Calculated properties

## amorphous SiO2 slab bearing 4.1 OH per square nanometer of surface, band of the Si-O stretch of OH bonded to Si (mixed with the motion of the slab's own bonds; one mode per cell) at the reacting site after the step O-H* + O-Hf(NEtMe)3* → (O)2Hf(NEtMe)2* + HNEtMe (earlier: Hf(NEtMe)4 binds at O-H and loses NEtMe as HNEtMe), 1.5 nm² cell
r2SCAN+rVV10 results
remark: one small patch, and a learned potential made the glass; the product may have lower forms
mean length of the bonds involved in the stretch: 1.629 angstrom
bond-parallel Cartesian force constant k_∥ between the two bonded atoms: 26.2 eV/Å²

## amorphous oxide of In and Ga in the atomic ratio 1:2, O atom (bonded to 1 In and 2 Ga; 3.20 Å from the defect) at interstitial H (charge -1; as a hydroxyl; nearest metals Ga at 2.4 Å, In at 2.6 Å, Ga at 2.7 Å, Ga at 2.8 Å and Ga at 3.1 Å)
DFT (r2SCAN) results
remark: not checked against measurements; a learned potential made the glass; metals trap two of the electrons, and in HSE06 such forms are almost never as stable as charge +1; includes a lasting rearrangement of the glass; without the cell's charged background, about 0.2 eV higher per unit of positive charge; with the core hole its sign may differ
initial-state contribution to the O 1s binding energy shift from the average over O atoms in the defect-free film: 0.21 eV
initial-state O 1s core-level binding energy shift relative to the same atom in the defect-free structure: 0.10 eV

## thermal ALD of Cu on Cu(111) from [Cu(iPr-amd)]2, then O3, then H2, doses: 10 Pa for 2 s then 100 Pa for 10 s then 100 Pa for 10 s, with 5 s purges, iPr-amd: N,N'-diisopropylacetamidinate
a mean-field microkinetic model on optB88-vdW//rev-vdW-DF2 (worse than guessing on published processes) results
remark: this model missed its lab check; the precursor already loosens a ligand as it lands; the model has no sink for the precursor's carbon, so any that stays limits growth; saturation is unsure, as dense layers rebuild the surface; unlimited, CVD-like growth from an endless supply of gas
net Cu atom uptake per ALD cycle at 300 °C: 8400 atoms/nm²

## clean Ru(0001), band of the rock of CH3 bonded to Ru and Si (the 2nd highest in wavenumber of 3 such; one mode per cell) at the reacting site after the step SiHMe3 → SiMe3* + H*, 1.0 nm² cell
DFT-PBEsol results
remark: not checked against measurements; the product may have lower forms
IR intensity per cell with the field normal to the surface: 0.1 km/mol

## In-Ga-Zn oxide (amorphous, 1:4:1 metal atomic ratio), Ga atom (neighbours O at 1.82, 1.83, 1.85 and 1.88 Å; nearest metal Zn at 2.76 Å; 3.68 Å from the defect) at interstitial H (charge +1; as a hydroxyl; nearest metals Ga at 2.4 Å, Ga at 2.4 Å, Zn at 2.4 Å, Ga at 2.8 Å and Zn at 3.1 Å)
LAK ΔSCF on r2SCAN geometries results
remark: not checked against measurements; a learned potential made the glass; without the cell's charged background, about 0.2 eV higher per unit of positive charge
Ga 2p chemical shift in binding energy, referenced to the average of all Ga sites in the defect-free film: 0.24 eV

## P vacancy (V_P) near the heterojunction of pseudomorphic In0.5Ga0.5P with GaAs(001), 6.3 Å into the In0.5Ga0.5P from interface 1, at a site bonded to 2 Ga + 2 In
HISS results
remark: one site in one model; includes a wider rearrangement of the stack; the same calculation in HSE06 missed its lab check
spacing of the (q/q−1) and (q+1/q) charge transition levels, U_eff = ε(q/q−1) − ε(q+1/q), at q = -2: -0.01 eV

## monoclinic hafnium oxide, Ca at the Hf position paired with S at the O position, in its lowest form at each charge
hybrid DFT (HSE06) results
remark: not checked against measurements
change in defect formation energy at -1.5% volumetric strain under hydrostatic deformation, charge state +2, Fermi level at the VBM: 297 meV
change in defect formation energy at +1.5% volumetric strain under hydrostatic deformation, charge state +2, Fermi level at the VBM: -319 meV
strain-induced shift in formation energy under -2% in-plane biaxial strain on (001), q = +2, E_F = E_VBM: 604 meV
strain-induced shift in formation energy under +2% in-plane biaxial strain on (001), q = +2, E_F = E_VBM: -725 meV
strain-induced shift in formation energy for charge state q = +2 with E_F at the valence band maximum, uniaxial stress along [100], ε = -1%: 112 meV
strain-induced shift in formation energy for charge state q = +2 with E_F at the valence band maximum, uniaxial stress along [100], ε = +1%: -120 meV

## 4H-SiC (P63mc), S on C's site next to a vacancy of Si, 4H polytype, charge +1, spin 3/2, on the hexagonal site of Si and the quasi-cubic site of C, about Cs symmetry, nucleus: Si with 4 C at 1.85 to 1.89 Å, 1.85 Å from the atom with the most spin, mean of 2 alike
hybrid DFT (HSE06) results
remark: a state with opposed spins is lower; the ground state is unsure; the isotropic part lacks core polarization
Fermi-contact hyperfine coupling a for silicon-29: 11.0 MHz
anisotropic ²⁹Si hyperfine constant b (A∥ = a + 2b): 0.18 MHz

## TaN (tantalum nitride) (P-6m2), freestanding 1.3 nm thick membrane with (0001) surface orientation, made, 9 atomic layers, both faces Ta-terminated, with 6.7 N atoms/nm² adsorbed in an ordered layer on the top face, 300 K, current along [11-20]
DFT (r2SCAN) results
remark: not checked against measurements; a slightly lower magnetic state may exist
G_ball/W (ΔE_F = -0.2 eV): 8.44 G₀/nm
G_ball/W (ΔE_F = -0.1 eV): 8.22 G₀/nm
G_ball/W (ΔE_F = +0.1 eV): 6.84 G₀/nm
G_ball/W (ΔE_F = +0.2 eV): 6.31 G₀/nm

## amorphous In-Ga-Zn oxide (In:Ga:Zn = 2:1:1), O atom (neighbours Ga at 1.86 Å (which has 4 O), Zn at 1.92 Å (4 O), In at 2.14 Å (6 O)), defect-free, quenched sample 6, 1 eV broadening, energy scale calibrated to ZnO's measured peak
r2SCAN with half a core hole results
remark: not checked against measurements; a learned potential made the glass
oxygen K-edge photoabsorption cross section at peak 1 of 3: 0.75 Mb
O K-edge absorption cross section at the 2nd of 3 peaks: 0.96 Mb
O K-edge XANES peak cross-section (peak 3 of 3): 1.09 Mb

## GaN (wurtzite), Ca content 16.7% and Zr content 16.7% of cation sites, (0001) film at -2% biaxial strain, one quasi-random Ga32Ca8Zr8N48 cell, uniform polarization reversal through the layered hexagonal structure
DFT (LDA) results
remark: not checked against measurements
ferroelectric switching energy barrier: 400.5 meV per formula unit
energy of the polarization-reversed state with respect to the starting state, for a fixed dopant arrangement: -2.9 meV per formula unit
P_s = ΔP/2 along the c axis: 125.6 μC cm⁻²

## bare wurtzite ZnO(10-10), surface Zn atom (bonded to 2 O, and to 2 F of the adsorbate; level with the adsorbate-free surface's top heavy atom) beside the adsorbed product of the step WF5* → WF4* + F* (earlier: WF6 dissociates at its bond to F), coverage 0.75 per nm²
PBEsol ΔSCF on r2SCAN+rVV10 geometries results
remark: its lab check passed, but had no case like this; the product may have lower forms
Zn 2p3/2 CLS relative to the substrate component: 0.80 eV

## InGaZnO4 (IGZO) (P2/m), Li at the Zn position paired with Mg at the Zn position, Ga and Zn ordered in rows, charge 0, spin 1/2, about C1 symmetry, nucleus: O with 1 Ga at 1.91 Å, 1 Li at 2.03 Å and 1 Zn at 2.03 Å, with the most spin
r2SCAN on HSE06 geometries results
remark: in a test radical the isotropic part was over 25% off the all-electron value
¹⁷O A_iso: -93.1 MHz
axial component of the ¹⁷O hyperfine tensor, (A∥ − A_iso)/2: -112 MHz

## β-gallium oxide (C2/m), Ca at the Ga position paired with Ti at the Ga position, charge +1, spin 1/2, on the Ga site with 6 O at a mean 2.00 Å and the Ga site with 6 O at a mean 2.00 Å, about C1 symmetry, nucleus: Ti with 6 O at 1.81 to 2.11 Å, part of the defect, 5.12 Å from the atom with the most spin
r2SCAN on HSE06 geometries results
remark: not checked against measurements
⁴⁷Ti quadrupolar coupling constant: 12.7 MHz

## gaseous WF5(NCO), name: pentafluoro(isocyanato)tungsten
binary-encounter-Bethe (BEB) theory on G0W0 levels//ωB97X-D3(BJ) results
remark: not checked against measurements
200 eV total electron ionisation (EI) cross-section: 12.7 Å²
500 eV total electron ionisation (EI) cross-section: 8.36 Å²
1000 eV total electron ionisation (EI) cross-section: 5.31 Å²

## In-Ga-Zn oxide (amorphous, 2:3:1 metal atomic ratio), O atom (bonded to 2 In and 1 Zn at 1.95 to 2.08 Å), defect-free, quenched sample 4
r2SCAN with semicore states results
remark: such values missed their lab check; a learned potential made the glass
NQCC C_Q for ¹⁷O: 3.46 MHz

## Zr (zirconium) (P6_3/mmc), diffusion of interstitial Ir
DFT (r2SCAN) results
μ(Ir) at the transition state: 0 μ_B
saddle-point relaxation volume: 19.1 Å³
shortest Ir–Zr separation in the transition-state geometry: 2.48 angstrom

## amorphous oxide of In and Zn in the atomic ratio 1:2, In atom (bonded to 6 O; 2.25 Å from the defect) at an O vacancy with two H 4.1 and 4.2 Å away (charge 0; as two H on metals; the missing O was bonded to 4 In; the metals nearest to the vacant site are In at 2.3 Å, In at 2.6 Å, In at 2.6 Å, In at 2.8 Å and Zn at 3.0 Å)
DFT (r2SCAN) results
remark: such values missed their lab check, which had only other elements; a learned potential made the glass
C_Q (e²qQ/h) of ¹¹⁵In: -130 MHz
EFG tensor asymmetry: 0.65

## clean Si0.5Ge0.5(100)-p(2×2) with buckled dimers, surface Si atom (bonded to Si and 2 Ge, and to Cl of the adsorbate; 0.7 Å below the adsorbate-free surface's top heavy atom) beside intact adsorbed ZrCl4, coverage 0.82 per nm²
PBEsol ΔSCF on r2SCAN+rVV10 geometries results
remark: its lab check passed, but had no case like this; one random arrangement of the alloy
Si 2p3/2 binding energy (referenced to the vacuum level of the adsorbate-free surface, calibrated to one measured line): 104.89 eV
Si 2p3/2 CLS relative to the substrate component: 0.60 eV

## GaSb (F-43m) at 6.25% C occupancy of the Sb site (1.1×10²¹ C atoms per cm³), periodic array of neutral dopants, at the undoped r2SCAN+rVV10 lattice, no spin-orbit coupling
LAK on r2SCAN geometries results
remark: not checked against measurements
rms hole–impurity matrix element times supercell volume at momentum transfer 0.73 Å⁻¹, 0.32 eV from the band edge: 120 eV Å³

## zero-bias junction of FE ZrO2(001) (Pca2_1) with B-terminated ZrB2(0001) on both sides, 8 cation planes thick, AlB2-type ZrB2 strained to fit the film, abrupt single-domain model, polarization counted from cubic fluorite
RPBE on r2SCAN+rVV10 geometries results
remark: the same calculation in HSE06 missed its lab check
Φ_n (P pointing toward the interface): 1.89 eV
hole Schottky barrier height with polarization pointing toward the interface: 2.10 eV

## reaction TiCp2* → Ti(Cp)* + (Cp)* on Si-terminated C49-TiSi2(021) (axes a < c < b)
rev-vdW-DF2 results
remark: this method puts whole depositions too far uphill; the surface itself rearranges
reaction energy with each species adsorbed separately: -0.64 eV

## bilayer of GaSe-type Ga2SSe (S-Ga-Ga-Se from the bottom) on HfS2 in AbC AccA stacking, sites lettered from the bottom, anions in capitals, strained to a common lattice
optB86b-vdW results
remark: not checked against measurements
electrostatic potential offset between vacuum plateaus (top minus bottom): 261.9 mV
rigid-layer shear mode frequency: 15.1 cm⁻¹
out-of-plane rigid-layer mode frequency: 30.5 cm⁻¹

## O vacancy with added H near the amorphous HfO2/amorphous Al2O3 interface, 0.1 Å into the amorphous Al2O3 from interface 1
HISS results
remark: one site in one model; the glass itself may hold the carrier; the same calculation in HSE06 missed its lab check
thermodynamic charge-state transition energy (+1/-1) measured from the valence band top of amorphous HfO2: 5.81 eV

## elementary step Si2H6* → SiH3SiH2* + H* on the Ni/Si-terminated NiSi(111) surface precovered by 0.6 iPr-dad nm⁻², 1.54 nm² cell, iPr-dad: 1,4-diisopropyl-1,4-diazabutadiene
harmonic transition-state theory on r2SCAN+rVV10//rev-vdW-DF2 results
remark: the same calculation in rev-vdW-DF2 missed its lab check on clean surfaces' barriers; an adsorbed state may be short-lived
log10 of the forward rate coefficient in s⁻¹ at 200 °C: 12.9
log10 of the forward rate coefficient in s⁻¹ at 300 °C: 13.0
log10 of the forward rate coefficient in s⁻¹ at 400 °C: 13.0

## amorphous ZrSiO4, one triplet O2 molecule, at one cell's lowest site, centred 2.43 Å from the nearest atom of the undisturbed glass, closest contact O to O 2.44 Å, at rest
r2SCAN+rVV10 results
remark: a learned potential made the glass; the search can miss sites where the gas takes an electron or reacts
total Bader charge of the molecule: -0.07 e
fraction of the free-molecule spin retained on the molecule: 0.96
molecular bond length: 1.225 angstrom
maximum displacement d_max of any glass atom: 0.15 angstrom
E_strain (glass): 0.14 eV

## a-Si3N4 surface model with 4.3 NH2 sites and 4.3 NH sites per nm², etch step (*N)SiF3 + HCl(g) → *NH + SiClF3(g) (HCl breaking the last Si-N back bond; once the site has reacted with 2 HF; the site also has a dative bond to *NH2), at the Si that starts bonded to F at 1.61, F at 1.61, F at 1.63, N at 1.73 and N at 2.15 Å, whose 1.73 Å bond breaks, 1.16 nm² cell
r2SCAN+rVV10 results
remark: a lower adsorbed state, with the proton already passed, may exist; one patch of a glass that a learned potential made; one site of one small amorphous model; the surface is metastable, as it has a lower form
ZPE correction to the reactant adsorption energy: 0.04 eV

## O2 adsorbed on fluorinated hexagonal La2O3(0001), with 15.0 F per nm², coverage 0.83 per nm², intact
RPBE-D3//r2SCAN+rVV10 results
remark: not checked against measurements; one of several forms of this termination; the surface is metastable, as it has a lower form
adsorption energy (negative if bound): -0.05 eV

## m-HfO2(001)/a-SiO2 heterostructure, O atom (bonded to 4 Hf at 2.12 to 2.31 Å; 2.5 Å from the defect's centre; 5.2 Å into the monoclinic HfO2 from the interface) at an O vacancy (charge 0; 5.9 Å into the monoclinic HfO2 from the interface) in a stack
hybrid DFT (HSE06) results
remark: one small model of the interface
IAO-derived net atomic charge q(O) in the ground state: -0.77 e

## amorphous In-Ga oxide (In:Ga = 1:5), Ga atom (with a share of the trapped electrons; neighbours O at 1.87, 1.91 and 1.91 Å; nearest metal In at 2.63 Å; 4.28 Å from the defect) at interstitial H (charge -1; as a hydroxyl; nearest metals Ga at 2.4 Å, In at 2.6 Å, Ga at 2.6 Å, Ga at 2.9 Å and In at 3.2 Å)
HSE06 on r2SCAN geometries results
remark: such values missed their lab check; a learned potential made the glass; metals trap two of the electrons, and in HSE06 such forms are almost never as stable as charge +1; includes a lasting rearrangement of the glass
NQCC C_Q for Ga-71: -23.6 MHz
EFG tensor asymmetry: 0.60

## Al (aluminum) (Fm-3m), atomic chlorine adsorbed on the (111) surface, unreconstructed, with the B step (close-packed, with a triangular microfacet), on the vicinal (332) surface with terraces 13.1 Å wide, one Cl per 8.5 Å of step, with Cl at the step, bonded to 2 Al of the step's edge
DFT-PBEsol results
remark: converged only to about 0.04 eV
change in work function (Φ − Φ_clean): 0.10 eV

## clean Ir(111), band of the rock of CH3 bonded to Si (mixed with the antisymmetric Si-C stretch of CH3 bonded to Si; the 2nd highest in wavenumber of 3 such; 2 modes per cell) at the reacting site before the step SiMe3* → SiMe2* + Me* (earlier: SiMe3(NMe2) dissociates at its bond to NMe2), 1.0 nm² cell
r2SCAN+rVV10 results
remark: such values missed their lab check in r2SCAN+rVV10
position of the band's lowest-lying mode in the harmonic approximation: 717 cm⁻¹
harmonic wave number of the uppermost mode in the band: 737 cm⁻¹